{"compound": "Hf4Se", "space_group": "Pm-3m", "method": "SCAN+rVV10", "N(E) within ~0.2 eV of E_F [states/eV per atom]": 0.636}
{"compound": "alpha-Ta2C", "system": "+3.38% shear, axes [1-100] and [0001]", "method": "GW (G0W0 from PBE)", "remark": "doubtful: the k-mesh, or the interpolation on it, may be too coarse", "N(E) within ~0.2 eV of E_F [states/eV per atom]": 0.227}
{"compound": "SnMoS4", "space_group": "Cm", "system": "at the lattice parameters of SnMoSe4", "method": "vdW-DF-cx", "N(E) within ~0.2 eV of E_F [states/eV per atom]": 0.344}
{"compound": "Ge6O", "space_group": "P-31m", "method": "HSE06 hybrid DFT", "remark": "doubtful", "N(E) within ~0.2 eV of E_F [states/eV per atom]": 0.429}
{"compound": "B2 RhIn", "system": "biaxially strained by +0.5% in the (110) plane", "method": "HSE06 hybrid DFT", "N(E) within ~0.2 eV of E_F [states/eV per atom]": 0.340, "average v_F [10⁵ m/s]": 7.033}
{"compound": "hematite (Fe2O3)", "system": "pressure: 2.5 GPa", "method": "r2SCAN meta-GGA", "remark": "doubtful: the run may have ended in a false, metastable or unconverged electronic or spin state", "N(E) within ~0.2 eV of E_F [states/eV per atom]": 0.195, "spin polarization P close to the Fermi level [%]": -100, "largest single-site spin moment (m_max) [Bohr magnetons]": 0.976, "measured": "Fe2O3 (hematite, R-3c) at ambient pressure: ordered moment 4.9 μB (for Fe, bulk)"}
{"compound": "ordered PuAs0.75P0.25", "space_group": "Pm-3m", "system": "biaxially strained by +1% in the (001) plane", "method": "MGGAC", "N(E) within ~0.2 eV of E_F [states/eV per atom]": 1.270, "spin polarization P close to the Fermi level [%]": 89.12, "largest single-site spin moment (m_max) [Bohr magnetons]": 5.010}
{"compound": "Co2Al3Ni3", "space_group": "Pm", "method": "r2SCAN meta-GGA", "N(E) within ~0.2 eV of E_F [states/eV per atom]": 0.513, "spin polarization P close to the Fermi level [%]": -26.28, "largest single-site spin moment (m_max) [Bohr magnetons]": 1.318}